DFT results

Task: estimate the DFT-r2SCAN result for a neutral Pt-on-Au antisite in Ca2PtAu (space group Amm2) (24-atom cell, from the pure elements).
Answer: defect formation energy -0.2 eV

Q: What does rev-vdW-DF2 give for a neutral rhodium antisite on the antimony site (site 2 of 3) in tetragonal Sr2Rh3AgSb4 (space group P-4m2) (30-site supercell, all Δμ = 0 relative to the elemental phases) (remark: doubtful: it includes the strain energy of another functional's geometry)?
A: The defect formation energy is 0.6 eV.

Q: What does DFT (LDA) give for a neutral cobalt vacancy in orthorhombic CaCoGa4 (space group Pmma) (24-site supercell, all Δμ = 0 relative to the elemental phases) (remark: doubtful: it includes the strain energy of another functional's geometry)?
A: The defect formation energy is 1.3 eV.

Task: estimate the MACE-MPA-0 (machine-learned potential) result for a neutral niobium antisite on the vanadium site (site 2 of 4) in monoclinic NbVCo2Ge2 (space group Pm) (48-site supercell, all Δμ = 0 relative to the elemental phases).
Answer: defect formation energy -0.3 eV

Task: estimate the DFT-HSE06 result for neutral nitrogen in an interstitial position in monoclinic PdAu3Al (space group C2/m) (30-site supercell, all Δμ = 0 relative to the elemental phases) (remark: doubtful: it includes the strain energy of another functional's geometry).
Answer: defect formation energy 2.1 eV

Q: What does DFT-r2SCAN give for a neutral Sn vacancy (site 2 of 5) in Au4AgCu2Sn5 (space group P3m1) (36-atom cell, from the pure elements) (remark: doubtful)?
A: The defect formation energy is 1.0 eV.

Task: estimate the DFT-PBEsol result for a neutral Ni interstitial in Ni5GaSe8 (space group I-4m2) (28-atom cell, from the pure elements).
Answer: defect formation energy 0.4 eV

Task: estimate the rev-vdW-DF2 result for a neutral Rh vacancy (4-fold site) in AgRh5Se8 (space group I-4m2) (28-atom cell, from the pure elements) (remark: doubtful: it includes the strain energy of another functional's geometry).
Answer: defect formation energy 0.3 eV

Q: What does DFT (LDA) give for a neutral zinc vacancy (next to 3 Se and 1 Te) in rhombohedral Cd3Zn2Se4Te (space group R3m) (40-site supercell, all Δμ = 0 relative to the elemental phases) (remark: doubtful: it includes the strain energy of another functional's geometry)?
A: The defect formation energy is 2.4 eV.

Task: estimate the DFT (LDA) result for a neutral aluminum vacancy (next to 8 Al and 4 Cu) in triclinic CuAl7 (space group P1) (32-atom cell, Al-rich growth conditions) (remark: doubtful: it includes the strain energy of another functional's geometry).
Answer: defect formation energy 0.7 eV

Q: What does PET-OMAD-S (machine-learned potential) give for a neutral Pd vacancy (12-fold site) in CaYPd5Si2 (space group P4/mmm) (36-atom cell, from the pure elements)?
A: The defect formation energy is 1.8 eV.

Q: What does DFT-PBEsol give for a neutral Ni-on-Ti antisite (next to 4 Co, 2 Ni and 5 Si) in Ti2CoNiSi2 (space group Pmc21) (24-atom cell, from the pure elements)?
A: The defect formation energy is 1.7 eV.